Simulation summary

V2RhGa(100) slab [I4/mmm], 4.1 Å film by r2SCAN => ⟨dNN⟩ 2.456 Å, slab thickness d between the centres of the outermost atoms 2.779 Å, minimum distance between any two atoms 2.350 Å
PdNi3(10-10) slab [R-3m], 5.9 Å film by PBEsol => ⟨dNN⟩ 2.411 Å, slab thickness d between the centres of the outermost atoms 5.228 Å, minimum distance between any two atoms 2.359 Å
YIrGe(110) slab [Pnma], 3.6 Å film by r2SCAN => ⟨dNN⟩ 2.510 Å, slab thickness d between the centres of the outermost atoms 3.298 Å, minimum distance between any two atoms 2.419 Å
Mg4Au5Al(101) slab [P4/mmm], 12.7 Å film by r2SCAN => ⟨dNN⟩ 2.731 Å, slab thickness d between the centres of the outermost atoms 11.98 Å, minimum distance between any two atoms 2.573 Å
SrPtSb [P-6m2], (11-20) surface, 6.8 Å film by r2SCAN => ⟨dNN⟩ 2.821 Å, slab thickness d between the centres of the outermost atoms 4.856 Å, minimum distance between any two atoms 2.554 Å
Mg4PdZn2(0001) slab [R-3m], 7.2 Å film by r2SCAN => ⟨dNN⟩ 2.729 Å, slab thickness d between the centres of the outermost atoms 5.385 Å, minimum distance between any two atoms 2.692 Å
Sn2Ge3Se2Te3(11-20) slab [R3m], 4.2 Å film by HSE06 => ⟨dNN⟩ 2.705 Å, slab thickness d between the centres of the outermost atoms 2.000 Å, minimum distance between any two atoms 2.568 Å
BaSr5O6(010) slab [C2/m], 11.0 Å film by HSE06 => ⟨dNN⟩ 2.429 Å, slab thickness d between the centres of the outermost atoms 9.094 Å, minimum distance between any two atoms 2.403 Å